Computed values

zinc-blende GaSb by HSE06 hybrid DFT => low-frequency dielectric constant 15.3 [measured: static permittivity = 15.7 (cubic)]